According to r²SCAN+rVV10, Hf(OMe)4 adsorbed on amorphous SiO2 with 2.1 OSiMe3 and 2.1 OH per nm² (coverage 0.69 per nm², intact) (remark: not checked against measurements; one small patch, and a learned potential made the glass; counts from the monomer, though the vapour can be largely dimers; the surface is metastable, as it has a lower form; at best metastable, as a reacted form is lower in r2SCAN+rVV10) has an adsorption energy (negative if bound) of -1.25 eV.

At the r²SCAN+rVV10 level, wz-AlN with a cation-site Sc concentration of 41.7% ((0001) film, -1% biaxial strain, one Al28Sc20N48 SQS) shows a mean Bader charge of Al of 2.49 e, a mean Bader charge of Sc of 1.87 e and a mean Bader charge of N of -2.24 e.

According to scalar-relativistic r²SCAN, the Y–Ag pair (neutral atoms, isolated) (in the lowest electronic state located) has an energy of the next electron configuration found above the lowest (1.5 Å apart) of 0.01 eV, an energy of the next electron configuration found above the lowest (1.6 Å apart) of 0.09 eV, an energy of the next electron configuration found above the lowest (1.8 Å apart) of 0.02 eV, an energy of the next electron configuration found above the lowest (2 Å apart) of 0.06 eV, an energy of the next electron configuration found above the lowest (2.2 Å apart) of 0.10 eV and an energy of the next electron configuration found above the lowest (2.4 Å apart) of 0.13 eV.

At the transition-state theory on rev-vdW-DF2//r²SCAN+rVV10 level, the reaction AcOH → C2H3O2* + H* (by C-H scission; AcOH = acetic acid) on bare (110) face of tungsten (1.13 nm² surface unit cell, gas-phase pressure of 10 Pa) (remark: this method missed its lab check on sticking probabilities; the adsorbed molecule has a nearly broken bond) shows a log10 of the rate constant of the reaction from the adsorbed state in s⁻¹ (250 °C) of 5.8.

At the rev-vdW-DF2//r²SCAN+rVV10 level, the etch step *RuO3 + *F → RuO3F(g) (the Ru is an adatom, and takes F from the terrace) on Ru(0001) with 4.0 F per nm² on its terrace (1.01 nm² cell) (remark: not checked against measurements; a higher saddle may lie on the way; a lower path may exist; other bonds change too; the path was followed in a higher electronic state) shows an activation barrier of 0.46 eV.

At the RPBE//rev-vdW-DF2 level, the reaction HCl* + O* → OH* + Cl* on Si-terminated C49-TiSi2(021) (axes a < c < b) (remark: not checked against measurements) shows a reaction energy (each species adsorbed separately) of -1.04 eV.

At the r²SCAN ΔSCF on r²SCAN+rVV10 geometries level, a surface Ir atom (bonded to 9 Ir, and to F of the adsorbate; 1.2 Å below the adsorbate-free surface's top heavy atom; one of 2 alike) beside intact adsorbed WF6 on Ir(111) surface with a 1/4 ML (2×2) oxygen overlayer in fcc hollow sites (coverage = 0.98/nm2) (remark: its lab check passed, but had no case like this; partly dissociated, with a bond stretched by over 18%; a bond of the surface opens) shows a core-level Ir 4f7/2 binding energy (from the Fermi level, calibrated to one measured line) of 60.63 eV, a core-level Ir 4f7/2 binding-energy shift (relative to the substrate's own line) of -0.18 eV, an initial-state part of the Ir 4f7/2 shift (relative to the substrate's own line) of -0.20 eV and a final-state (screening) part of the Ir 4f7/2 shift (relative to the substrate's own line) of 0.02 eV.

At the r2SCAN level, N on O's site in amorphous In-Ga-Zn oxide (In:Ga:Zn = 2:1:2) (at an O site originally bonded to Ga at 1.78 Å, Ga at 1.91 Å, In at 2.15 Å) (remark: a learned potential made the glass; not checked against measurements, and a related check on crystals missed; one site in one model) shows a transition level above valence band (+1/-1) of 0.99 eV.

According to HSE06 ΔSCF on r²SCAN+rVV10 geometries, a surface Al atom (bonded to 3 O, and to N of the adsorbate; 0.5 Å above the adsorbate-free surface's top heavy atom) beside reacted Ta(NMe2)5 (split into C8H24N4Ta (on Al and O) and C2H6N (on Al)) on clean α-Al2O3(0001) (coverage = 0.73/nm2) (remark: its lab check passed, but had no case like this; other products may be lower) has a core-level Al 2p3/2 binding-energy shift (relative to the substrate's own line) of -1.34 eV.

According to ωB97X-D3(BJ), gaseous MoO2(N(CH3)2)Cl has a dipole moment of 4.98 D.

At the r²SCAN+rVV10 level, polar orthorhombic (Pca21) ZrO2 with Bi on 12.5% of the cation sites and compensating vacancies on 3.12% of the O sites (stress-free, one quasi-random Zr28Bi4O62 cell) shows a mean Born effective charge of Bi of 4.58 e, a mean Born effective charge of Zr of 5.40 e and a mean Born effective charge of O of -2.73 e.

According to binary-encounter-Bethe (BEB) theory on Hartree-Fock orbitals with an ωB97M-V threshold, gaseous RhCl(CO) (name: carbonylchlororhodium) (remark: not checked against measurements; Hartree-Fock's electronic state may differ from DFT's; a ground state's spin is unsure) has a total electron-impact ionization cross section at 70 eV of 10.7 Å², a total electron-impact ionization cross section at 100 eV of 10.6 Å², a total electron-impact ionization cross section at 200 eV of 8.75 Å², a total electron-impact ionization cross section at 500 eV of 5.32 Å² and a total electron-impact ionization cross section at 1000 eV of 3.27 Å².